First-principles data

When the (100) facet of tetragonal NaInTe2 in I4/mcm is calculated with r2SCAN+rVV10, the ionisation energy is 5.79 eV.
We ran DFT (r2SCAN) on the (0001) facet of rhombohedral LaGaSe2 in R-3m and found that its ionisation energy is 4.94 eV.